Calculations on a single Ag adatom at an A step (with a square microfacet) of Zr(0001) with RPBE (remark: the same calculation in r2SCAN+rVV10 missed its lab check on barriers; the slab's magnetism may be an artefact) yield a hopping barrier on the upper terrace of 0.085 eV, a barrier for descending the step by exchange, from its upper edge of 0.639 eV and a Ehrlich-Schwoebel barrier by exchange (descent saddle less terrace saddle) of 0.705 eV. Calculations on a C_i center in Mg3CdTe4 [P-43m] (an ordered alloy, in the growth that favours it most, with chemical potentials relative to the elements of 0 eV for C) with r2SCAN+rVV10 with HSE06 band edges (remark: a lower state may be missing; not checked against measurements) yield a formation energy with Fermi level at valence band top (charge +2) of 4.10 eV, a formation energy with Fermi level at valence band top (charge +1) of 4.37 eV, a formation energy with Fermi level at valence band top (charge 0) of 5.16 eV, a formation energy with Fermi level at valence band top (charge -1) of 7.14 eV, a formation energy with Fermi level at valence band top (charge -2) of 9.68 eV and a formation energy with Fermi level in mid gap of 5.16 eV. Calculations on an O atom (bonded to 1 H at 0.97 Å, 1 Si at 1.67 Å and 1 Ga at 2.05 Å; bonded to the added H; 1.0 Å into the amorphous SiO2 from the interface) at an N vacancy with added 2 H (charge +3; 0.3 Å into the amorphous SiO2 from the interface) in a stack of GaN(1-100) with an overlayer of SiO2 with HSE06 ΔSCF (remark: atoms' shifts narrowly missed their lab check; one small model of the interface; atoms move off their sites; the passivant doesn't stay bonded at the defect; a lower structure may be missing) yield a core-level O 1s binding-energy shift (relative to the mean line inside the amorphous SiO2 without the defect) of 3.34 eV. Calculations on the (V_Ca + Cl_i) complex in CaSi2 [R-3m] with r²SCAN (remark: not checked against measurements) yield a formation energy relative to that of Cl's most stable site (extreme Ca-rich limit, where a native defect costs no energy) of 2.79 eV, a formation energy relative to that of Cl's most stable site (extreme Si-rich limit, where a native defect costs no energy) of 0.00 eV and a formation energy relative to that of Cl's most stable site (chemical potentials midway between their two extremes) of 0.68 eV. With RPBE, we obtain for F solute at the Σ3 (112)[1-10] STGB in fcc Al (one solute atom per 0.78 nm²) (remark: the same calculation in r2SCAN missed its lab check) a segregation energy from its most stable form, off the lattice sites beside an empty Al site, in bulk Al (negative if bound) (most stable site) of -0.47 eV. With PBEsol ΔSCF on r2SCAN+rVV10 geometries, we obtain for a C atom (bonded to 2 H, C and Ga; one of 2 alike) of intact adsorbed GaEt3 on distorted cubic TaN(100) without adsorbates (coverage 0.65 per nm²) (remark: not checked against measurements; the thin slab distorts; the surface is metastable, as it has a lower form; the slab is probably too thin, so it may be 0.4 eV off; the hole is probably overscreened in this small cell) a core-level C 1s binding-energy shift (relative to C bonded to 2 H, C and Ga in gaseous GaEt3, after adding the adsorbate-free surface's work function) of -1.41 eV. Calculations on CH3CH2OH* dissociation to CH2CH2OH* and H* on the Rh(111) surface at a Cp precoverage of 1.9 nm⁻² (1.57 nm² cell) with harmonic transition-state theory on rev-vdW-DF2 (remark: this method missed its lab check on clean surfaces' barriers) yield a log10 of the forward rate constant in s⁻¹ (200 °C) of 6.0, a log10 of the forward rate constant in s⁻¹ (300 °C) of 7.1, a log10 of the forward rate constant in s⁻¹ (400 °C) of 7.8 and a log10 of the backward rate constant in s⁻¹ (300 °C, per site at unit coverages) of 7.1. With r2SCAN+rVV10, we obtain for a near-interface V_O at Ge(001)/GeO2, interface model 2 (1.5 Å into the Ge from interface 1, total charge 0, reaction: Ge-Ge + H2 → Ge-H + H-Ge) (remark: one path at one site in one model; the products have a lower arrangement; not checked against measurements) an energy of the final state relative to the neutral site alone and H2 in the gas of 1.10 eV. With r²SCAN, we obtain for vanadium on the silicon site at the undissociated 60° dislocation in Si [Fd-3m] (Burgers vector 1/2⟨110⟩, line along ⟨110⟩, glide plane (111), core structure: glide set, with a 5/7 ring and its core atoms paired along the line, one defect per 15.4 Å of line) (remark: this method missed its lab check) a binding energy to the dislocation (positive if they attract, charge 0) of 1.53 eV. Calculations on Ru(EtCp)2 adsorbed on amorphous HfO2 with 6.7 F per nm² (coverage 0.84 per nm², intact) with r2SCAN+rVV10 (remark: one small patch, and a learned potential made the glass; the surface is metastable, as it has a lower form) yield a shortest bond from adsorbate C to surface Hf of 2.87 Å, a largest change in Ru-C bond length on adsorption of -0.038 Å and a largest change in C-C bond length on adsorption of 0.016 Å. Calculations on the (Nb_Zr + Ca_Zr) complex in monoclinic ZrO2 (charge -1, atom: Ca with 7 O at 2.20 to 2.38 Å, part of the defect) with PBEsol ΔSCF on r2SCAN geometries (remark: such values missed their lab check, which had only other elements) yield a core-level Ca 2p binding-energy shift (relative to Ca on Zr's site at charge -2) of 0.28 eV. With TASK, we obtain for a Ga vacancy near the interface of Al2O3 on As-terminated In0.5Ga0.5As(001) (2.4 Å into the In0.5Ga0.5As from interface 1, the upper As-terminated (001) face of In0.5Ga0.5As against Al2O3, at a site bonded to 4 As) (remark: one site in one model; shallow levels aren't counted; the defect moves or rebonds away from this site; includes a wider rearrangement of the stack) a stable charge with the Fermi level at the VBM of In0.5Ga0.5As of 1 e and a stable charge with the Fermi level at the CBM of In0.5Ga0.5As of -3 e. Calculations on t-phase Hf0.5Zr0.5O2 (P42/nmc) with 3.12% Zn (cation-site basis) and 1.56% compensating O vacancies (O-site basis) (clamped to the polar phase's (111) plane at +2% biaxial strain, in its own lowest orientation, one quasi-random Zr16Hf15ZnO63 cell) with PBEsol (remark: the same calculation in r2SCAN+rVV10 missed its lab check; the tetragonal cell is distorted, and is tetragonal only on average) yield an energy relative to the polar Pca21 film of 7.8 meV per formula unit. Calculations on the reaction AlH2(EtCp)* → AlH2* + (EtCp)* on Al-terminated Ni2Al3(10-11) with harmonic transition-state theory on RPBE//rev-vdW-DF2 yield a log10 of the backward rate constant in s⁻¹ (300 °C, per site at unit coverages) of 4.6 and a log10 of the reaction probability per collision from the gas (300 °C) of -0.4. With TASK, we obtain for N_O-H complex near the a-Al2O3/a-InGaZnO4 interface (0.6 Å into the amorphous InGaZnO4 from interface 2) (remark: one site in one model; the glass itself may hold the carrier; the passivant doesn't stay bonded at the defect; includes a wider rearrangement of the stack; an unsure charge correction; the same calculation in HSE06 missed its lab check) a transition level above valence band of amorphous InGaZnO4 (+6/0) of 0.61 eV. Calculations on the etch step (*N)2(*NH)Zr(NH2) + HF(g) + H2O(g) → (*N)2(*NH)ZrF + H2O(g) + NH3(g) (HF replacing NH2, with H2O as the proton's relay; Zr in place of the reacting Si atom; the site also has a dative bond to *NH) on (0001)-oriented β-Si3N4 covered by NH2 and NH species at respective areal densities of 6.0 and 6.0 per nm² (1.50 nm² cell) with HSE06-D3(BJ)//r2SCAN+rVV10 yield a calculated gap of the thin slab with its surface states (before the step) of 4.14 eV, a highest occupied level of the slab (before the step, relative to vacuum) of -4.87 eV, a lowest unoccupied level of the slab (before the step, relative to vacuum) of -0.73 eV, a calculated gap of the thin slab with its surface states (after the step, with any gaseous product gone) of 4.34 eV, a highest occupied level of the slab (after the step, with any gaseous product gone, relative to vacuum) of -5.14 eV and a lowest unoccupied level of the slab (after the step, with any gaseous product gone, relative to vacuum) of -0.80 eV. Calculations on a free-standing (001) film of 6 cation layers cut from polar orthorhombic (Pca21) Hf0.5Zr0.5O2 (polar axis c, Hf and Zr in alternate planes, 1×2 cell, with 2 × (OH⁻ added on the positive face and H⁺ added on the negative face), doped with 1 N for O and 1 F for O per 53 Å² cell, dopants in the outermost cation layer at the polarization's negative face) with r2SCAN+rVV10 (remark: not checked against measurements) yield a mean change on doping in the bond vectors of cation layer 1 (counted from the polarization's positive face) of 0.00 Å, a mean change on doping in the bond vectors of cation layer 2 (counted from the polarization's positive face) of 0.00 Å, a mean change on doping in the bond vectors of cation layer 3 (counted from the polarization's positive face) of 0.00 Å, a mean change on doping in the bond vectors of cation layer 4 (counted from the polarization's positive face) of 0.01 Å, a mean change on doping in the bond vectors of cation layer 5 (counted from the polarization's positive face) of 0.02 Å and a mean change on doping in the bond vectors of cation layer 6 (counted from the polarization's positive face) of 0.07 Å. Calculations on Sc substituting for one Si atom 5.4 Å below the Si-terminated (021) surface of TiSi2 in the C49 structure (axes a < c < b) with RPBE on rescaled rev-vdW-DF2 geometries (remark: the same calculation in rev-vdW-DF2 missed its lab check on pure metals; the real surface would probably be partly covered by its own adatoms) yield a substitution energy (Sc taken from solid Sc, Si returned to solid Si) of 1.13 eV. With DD-PBE0 on HSE06 geometries, we obtain for the (Zn_Sn + Ga_Sn) complex in rutile SnO2 [P4_2/mnm] (charge -2, spin 1/2, about Cs symmetry, nucleus: Sn with 6 O at 1.99 to 2.11 Å, 3.71 Å from the atom with the most spin) a net spin on the atom (in its Voronoi cell) of 0.000 electrons. With TASK on r2SCAN geometries, we obtain for ZnTe (F-43m) at a substitutional N doping level of 2.8×10²⁰ cm⁻³ (Te-site dopant fraction x = 1.56%) (periodic array of neutral dopants, at the undoped r2SCAN+rVV10 lattice, no spin-orbit coupling) (remark: not checked against measurements) a band velocity relative to the undoped band's (corrected for the array's band folding, at the Fermi surface) of 0.96, a spectral weight kept by the unfolded band (at the Fermi surface) of 96 %, a share of the band on N (at the Fermi surface) of 0.7 % and a share of the band on the replaced atom before doping (at the Fermi surface) of 1.3 %. Calculations on the reaction Ru(CH2CHCH2)2(cod)* → Ru(CH2CHCH2)(CH2CCH2)(cod)* + H* on Ru(0001) precovered with 7.5 O per nm² (1.59 nm² cell, cod: 1,5-cyclooctadiene) with rev-vdW-DF2 yield a C-H distance in the transition state (breaking bond) of 1.66 Å, a magnitude of the transition state's imaginary frequency (rigid slab) of 857 cm-1, a net Bader charge on the adsorbate in the transition state of 0.18 e and a zero-point correction to the forward barrier of -0.16 eV. Calculations on the aqueous cleavage of the Si-O bond of SiH2(GeH3)-OH (a cluster model of SiGe) by water (helped by H3PO4) (3 further explicit waters, etchant at 1 mol/L, associative path) with LC-ωPBE-D3(BJ)/SMD//B3LYP-D4 (remark: this method missed its lab check) yield a Gibbs energy of the reactant complex relative to the separated reactants (25 °C) of 17.7 kJ/mol, a Gibbs energy of the intermediate relative to the separated reactants (adduct, 25 °C) of 56.1 kJ/mol and a Gibbs energy of the product complex relative to the separated reactants (25 °C) of 16.9 kJ/mol. With r²SCAN, we obtain for an O atom (bonded to 1 In and 2 Ga; 3.31 Å from the defect) at an O vacancy with one H 3.2 Å away (charge -1; as H on metal; the missing O was bonded to 3 Ga; the metals nearest to the vacant site are Ga at 1.6 Å, In at 1.8 Å, Ga at 2.1 Å, Ga at 3.1 Å and Ga at 3.4 Å) in a-InGaO (In:Ga = 1:5) (remark: such values missed their lab check; a learned potential made the glass; metals trap two of the electrons, and in HSE06 such forms are almost never as stable as charge +1) a quadrupole coupling C_Q of ¹⁷O of 4.94 MHz and a field-gradient asymmetry η of 0.80. Calculations on an O atom (bonded to 1 Ga and 2 Zn; 3.34 Å from the defect) at an O vacancy holding one H (charge -1; as H on metal; the missing O was bonded to 2 Ga and 1 Zn; nearest metals Ga at 1.2 Å, Ga at 1.7 Å, Zn at 2.7 Å, Ga at 3.5 Å and Zn at 3.6 Å) in amorphous Ga-Zn oxide (Ga:Zn = 1:1) with LAK on r2SCAN geometries (remark: such values missed their lab check; a learned potential made the glass; metals trap two of the electrons) yield a quadrupole coupling C_Q of ¹⁷O of 4.30 MHz.